Simulation summary

Task: estimate the r2SCAN+rVV10 result for a neutral W vacancy in WSrN3 (P1) (W-rich).
Answer: E_f 3.56 eV

Task: estimate the DFT (r2SCAN) result for a neutral Na vacancy in Au2NaRb2 (C2/c) (Na-rich).
Answer: E_f 0.67 eV

Q: What does r2SCAN+rVV10 give for a neutral Zn vacancy in Zn2CdSe3 (Cc) (Zn-rich)?
A: The E_f is 3.69 eV.

Q: What does r2SCAN+rVV10 give for a neutral Se vacancy in Ga2BaSe4 (Cccm) (Se-rich)?
A: The E_f is 2.80 eV.